First-principles data

SmScSi (No. 139), +2.4% biaxial strain in the (100) plane, other dimensions held by SevenNet-l3i5 (machine-learned potential) → E_strained − E_unstrained 13.15 meV/atom, avg. in-plane stress (+ = tension) 3.457 GPa
Si5GeC4 (No. 44), +2% uniaxial strain along [100], other dimensions held by PET-MAD-S 1.6 (machine-learned potential) → E_strained − E_unstrained 4.761 meV/atom, uniaxial stress (+ tensile, − compressive) 6.297 GPa
Mg2GeSe4 (No. 227), +1.5% biaxial strain in the (001) plane, other dimensions held by r²SCAN → E_strained − E_unstrained 4.173 meV/atom, avg. in-plane stress (+ = tension) 1.930 GPa
Ta2V3W (No. 166), +2% biaxial strain in the (11-20) plane, other dimensions held by DFT-LDA → E_strained − E_unstrained 19.20 meV/atom, avg. in-plane stress (+ = tension) 9.931 GPa